Simulation summary

compound & case & theory & remark & net Mo growth per cycle (100 °C) [atoms/nm²] & net Mo growth per cycle (200 °C) [atoms/nm²] & net Mo growth per cycle (400 °C) [atoms/nm²] \\
\hline
thermally driven Mo ALD on the Mo(110) substrate with allyldicarbonyl(cyclopentadienyl)molybdenum dosed first, NH$_3$ second and H$_2$ third & doses: 10 Pa for 2 s then 100 Pa for 10 s then 100 Pa for 10 s, with 5 s purges & a mean-field microkinetic model on RPBE//rev-vdW-DF2 (worse than guessing on published processes) & this model missed its lab check; the precursor already loosens a ligand as it lands; the model has no sink for the precursor's carbon, so any that stays limits growth; no growth of Mo, with solid C favoured; that may be false, as this functional puts deposition too far uphill & 0.00 & 0.00 & 0.071 \\